PBEsol+DMFT run on Pt2Co3Ru3Al8 in I4/mmm finished: max. long-lived d moment (PM state) = 0.068 μB, largest instantaneous d-electron local moment = 1.344 μB, quasiparticle mass enhancement factor m*/mb = 1.158
PBEsol+DMFT run on Mn-Ni compound MnNi5 in P-62m finished: max. long-lived d moment (PM state) = 3.512 μB, largest instantaneous d-electron local moment = 3.679 μB
PBEsol+DMFT run on La-Pt-Pd-In compound LaPtPdIn in P6_3mc finished: max. long-lived d moment (PM state) = 0.006 μB, largest instantaneous d-electron local moment = 0.702 μB, quasiparticle mass enhancement factor m*/mb = 1.004
PBEsol+DMFT run on manganese ruthenium selenide MnRuSe2 in P-4m2, 2D sheet, 3 layers finished: max. long-lived d moment (PM state) = 2.852 μB, largest instantaneous d-electron local moment = 3.250 μB
PBEsol+DMFT run on NiAs-type AlAs in P6_3/mmc, point defect Nb_Al, 1 in 36 finished: max. long-lived d moment (PM state) = 0.359 μB, largest instantaneous d-electron local moment = 1.752 μB
PBEsol+DMFT run on KTiO6I in P312 finished: max. long-lived d moment (PM state) = 0.028 μB, largest instantaneous d-electron local moment = 1.146 μB
PBEsol+DMFT run on zirconium manganese antimonide Zr10MnSb5 in C2, point defect v_Sb (q = 0) (next to 10 Zr), 32-atom cell finished: max. long-lived d moment (PM state) = 2.555 μB, largest instantaneous d-electron local moment = 3.070 μB
PBEsol+DMFT run on eta-Mn3N2, point defect As_Mn (5-fold site), 1 in 24 finished: max. long-lived d moment (PM state) = 4.224 μB, largest instantaneous d-electron local moment = 4.327 μB